When CdPbSeTe (R3m, no. 160) is calculated with PBE+D3(BJ), the conduction-band effective mass is 0.40 mₑ.
When ordered Si₀.₅Sn₀.₅ (R3m, no. 160) (uniaxial strain ε = -2.25% along [112̄0]) is calculated with GGA-PBE, the density of states within about 0.2 eV of the Fermi energy is 0.111 states/eV per atom, the elastic strain energy is 2.988 meV per atom and the uniaxial stress (tension positive) is -1.707 GPa.
We ran r2SCAN+D4 on ordered CdSe₀.₅Te₀.₅ (R3m, no. 160) ((0001) plane strained biaxially by -1.5%) and found that its atomic volume is 31.1 Å^3/atom.
When Rb2KAsF6 (Fm-3m) is calculated with r²SCAN (remark: doubtful), the conduction-band effective mass is 1.31 mₑ.
We ran GGA-PBE on HfN₄TaTi₂ (P3m1, no. 156) (+3.6% shear deformation between [0001] and [11̄00]) and found that its density of states within about 0.4 eV of the Fermi energy is 0.378 states/eV per atom, its elastic strain energy is 4.317 meV per atom and its shear stress τ is 3.656 GPa.
When YNiO3 (Pnma) is calculated with PET-OMat-S (machine-learned potential), the atomic volume is 10.9 Å^3/atom.
When Ga₅InP₆ (Cm, no. 8) (under biaxial strain of +3% in the (001) plane, other dimensions fixed) is calculated with PET-OMat-S+D3(BJ) (machine-learned potential), the elastic strain energy is 20.00 meV per atom and the ⟨σ∥⟩ (tension positive) is 4.736 GPa.
We ran PBE+U on Ca₂F₁₄Mn₃Sr₂ (P6̄2m, no. 189) and found that its atomic volume is 13.8 Å^3/atom.
When ordered AlP₀.₅As₀.₅ (R3m, no. 160) is calculated with GGA-PBEsol (remark: without LO-TO splitting), the top zone-centre optical mode is 417 cm-1.
When ordered Ta₀.₅Nb₀.₅Co₂ (P6̄m2, no. 187) ((0001) plane strained biaxially by +1.2%) is calculated with GGA-PBE, the magnetization M is 0.29 Bohr magnetons per atom.
We ran GW (G0W0 from PBE) on F₃In (P3̄m1, no. 164) and found that its calculated electronic band gap is 6.14 eV. Experimentally, F3In (R-3c) has a band gap of 8.2 eV.
When In₄Mn₈Tb₃ (P6₃mc, no. 186) is calculated with GGA-PBE, the unit cell dimension a is 9.243 Å and the c-axis lattice parameter is 7.743 Å.
When InGaPAs (P3m1) (-1.2% biaxial strain in the (0001) plane) is calculated with PET-OMAD-S (machine-learned potential), the atomic volume is 23.7 Å^3/atom.
When a freestanding sheet of SSeW (+1% in-plane biaxial strain) is calculated with GGA-PBE (remark: without LO-TO splitting), the top zone-centre optical mode is 404 cm-1.
When Br₃Cl₃Cs₂Sn₂ (P4mm, no. 99) is calculated with PET-OMat-S (machine-learned potential), the ΔE relative to the P4̄m2 configuration is -1.395 meV per atom.
When O₃Sc₂ (R3̄, no. 148) is calculated with r²SCAN, the E − E(Pna21) is 1.37 meV per atom.